Simulation summary

Crystal; Symmetry; System; Theory; Result
NPSe; Cmc21; without spin polarization; r²SCAN+rVV10; "calculated density 3.73 g/cc; cohesive energy of the solid 3.87 eV/atom"
Al2Mn5Si3; P4/nmm; -; r2SCAN meta-GGA; "calculated density 5.10 g/cc; energy above the convex hull of competing phases 71 meV per atom; cohesive energy of the solid 4.01 eV/atom; DOS at EF 0.38 per eV per atom"
ScCrF5; Imma; -; r²SCAN+U; "calculated density 2.55 g/cc; energy above the convex hull of competing phases 68 meV per atom"
AsIrS3; P1; -; r²SCAN+rVV10; "calculated density 6.11 g/cc; energy above the convex hull of competing phases 48 meV per atom; cohesive energy of the solid 4.36 eV/atom"
Al9P; P4/mmm; -; r2SCAN meta-GGA; "calculated density 2.86 g/cc; energy above the convex hull of competing phases 245 meV per atom; cohesive energy of the solid 3.48 eV/atom; DOS at EF 0.34 per eV per atom"
Al3C6Mn4Mo3Sc2; P-62m; -; r2SCAN meta-GGA; "calculated density 5.79 g/cc; energy above the convex hull of competing phases 34 meV per atom; cohesive energy of the solid 5.55 eV/atom; DOS at EF 0.38 per eV per atom"
NiSnTe3; Pnma; -; r²SCAN+rVV10; "calculated density 7.07 g/cc; energy above the convex hull of competing phases 115 meV per atom; cohesive energy of the solid 3.32 eV/atom; DOS at EF 0.43 per eV per atom"
Sb2Sn2Te5; P-3m1; -; r²SCAN+rVV10; "calculated density 6.40 g/cc; energy above the convex hull of competing phases 2 meV per atom; cohesive energy of the solid 2.98 eV/atom"
La3NiO4; P3m1; -; r2SCAN meta-GGA; "calculated density 6.77 g/cc; energy above the convex hull of competing phases 18 meV per atom; cohesive energy of the solid 6.57 eV/atom; DOS at EF 0.15 per eV per atom"
LaN3Sc2; C2/m; -; r2SCAN meta-GGA; "calculated density 5.55 g/cc; energy above the convex hull of competing phases 82 meV per atom; cohesive energy of the solid 6.27 eV/atom"
CdSb4Se4; P-3m1; -; r²SCAN+D4; "calculated density 6.03 g/cc; DOS at EF 0.01 per eV per atom"
Mn2Te5V; P1; -; r²SCAN+rVV10; "calculated density 6.44 g/cc; energy above the convex hull of competing phases 22 meV per atom; cohesive energy of the solid 3.53 eV/atom; DOS at EF 0.39 per eV per atom"